DFT results

crystal  space group  system  method  remark  result
TaWGe  P3m1  -  PET-MAD-S 1.6 (machine-learned potential)  -  Hill-averaged shear modulus GH 71.77 GPa; Hill Young's modulus EH 189.9 GPa; C11 244.1 GPa; C12 105.4 GPa; C13 144.7 GPa; C33 392.4 GPa
ScYN₂  P4/nmm  -  PBEsol  -  mean atomic volume 13 Å^3/atom
GaAlO₃  R3m  +1% isotropic strain within the (0001) plane  rev-vdW-DF2  without LO-TO splitting  ω_max(Γ) 696 cm^-1
Ca2AsI  R-3m  -  PET-OMAD-S (machine-learned potential)  -  Debye temperature from elastic constants 236.8 K